Calculated properties

IrLa3Ni2Pb3 (P-62m, hexagonal), under biaxial strain of -2.25% in the (0001) plane; PET-MAD-S 1.6 (machine-learned potential); energy relative to the unstrained cell 8.818 meV/atom; mean in-plane stress, positive in tension -2.571 GPa
Pb2HgSSe2 (Cmc21); DFT (PBEsol); volume 27.1 Å³/atom
Cu4NiS5 (I-4, tetragonal); MACE-MPA-0 (machine-learned potential); energy of formation -0.23 eV/atom
I5LiNa4 (R-3m, rhombohedral); DFT (r2SCAN); mean electron mass 0.29 m_e
AgLuS2 (R-3m, rhombohedral); PET-OMat-S (machine-learned potential); energy of formation -1.28 eV/atom
Ge2NiPd2Pt (P-4m2, tetragonal); RPA@r2SCAN; energy of formation -0.46 eV/atom
Pt2SnZr (P42/mmc, tetragonal); hybrid DFT (HSE06); calculated band gap 0.00 eV
C9H3Cl2NO2S (C2/c), at 3 GPa; HSE06+D3; calculated band gap 3.67 eV
Fe2Mo (P63/mmc, hexagonal); DFT (LDA) (remark: doubtful: it includes the strain energy of another functional's geometry); energy of formation -0.12 eV/atom
Cd3SiO (Imma); DFT (LDA); density of states within about 0.2 eV of the Fermi level 0.197 states/eV per atom
FeLa2O6Rh (R-3, rhombohedral); SCAN; largest spin moment on one atom 4.010 μB
hexagonal GeO2, uniaxial strain ε = +1.5% along [1-100]; hybrid DFT (HSE06); calculated band gap 5.51 eV; vs experiment: unstrained GeO2 (hexagonal, quartz type, P3121): band gap = 6.6 eV
Co4Ge2LaSc3Si2 (I4mm, tetragonal), under biaxial strain of -1% in the (001) plane; DFT (r2SCAN); volume 16.9 Å³/atom
Ca2O6SbTa (R-3, rhombohedral), P = 6 GPa; DFT (r2SCAN); lowest optical phonon at the zone centre (negative if imaginary) -122.8 cm⁻¹
Ir7Ge2Si2 (P3m1); DFT (r2SCAN); volume 15.2 Å³/atom
Mg3MnO4 (Pmmm, orthorhombic), under biaxial strain of -1.6% in the (010) plane; DFT (PBEsol); volume 9.5 Å³/atom